{"formula": "amorphous indium-gallium oxide (2:1 In:Ga)", "case": "O atom (bonded to 1 In and 2 Ga; to 2 In and 1 Ga without the defect; 2.70 Å from the defect) at interstitial H (charge -1; as a hydroxyl; nearest metals In at 2.6 Å, In at 2.6 Å, Ga at 2.8 Å, Ga at 2.9 Å and In at 2.9 Å)", "xc": "r2SCAN", "remark": "such values missed their lab check; a learned potential made the glass; it may ionize in a larger cell; metals trap two of the electrons, and in HSE06 such forms are almost never as stable as charge +1; includes a lasting rearrangement of the glass", "NQCC C_Q for ¹⁷O [MHz]": 6.70, "asymmetry parameter η of the electric field gradient tensor": 0.30}
{"formula": "amorphous InGaZnO_x (In/Ga/Zn molar ratio 1/1/2)", "case": "O atom (bonded to 1 In, 1 Ga and 1 Zn; to 1 In, 1 Ga and 2 Zn without the defect; 3.46 Å from the defect) at an O vacancy (charge +2; the missing O was bonded to 1 In and 2 Ga; nearest metals Ga at 1.8 Å, In at 2.4 Å, Ga at 2.7 Å, Ga at 3.2 Å and In at 3.6 Å)", "xc": "r2SCAN", "remark": "such values missed their lab check; a learned potential made the glass", "NQCC C_Q for ¹⁷O [MHz]": 5.41, "asymmetry parameter η of the electric field gradient tensor": 0.27}
{"formula": "amorphous InGaZnO_x (In/Ga/Zn molar ratio 1/4/1)", "case": "O atom (bonded to 1 In, 2 Ga and 1 Zn at 1.88 to 2.19 Å), sample 7, generated by quenching, no defect introduced", "xc": "r2SCAN", "remark": "such values missed their lab check; a learned potential made the glass", "NQCC C_Q for ¹⁷O [MHz]": -2.98, "asymmetry parameter η of the electric field gradient tensor": 0.87}
{"formula": "amorphous In-Ga-Zn oxide (In:Ga:Zn = 4:1:1)", "case": "O atom (bonded to 1 In, 1 Ga and 2 Zn at 1.90 to 2.22 Å), defect-free, quenched sample 6", "xc": "r2SCAN", "remark": "such values missed their lab check; a learned potential made the glass; the sign means little, as η is near 1", "NQCC C_Q for ¹⁷O [MHz]": -3.22, "asymmetry parameter η of the electric field gradient tensor": 0.99}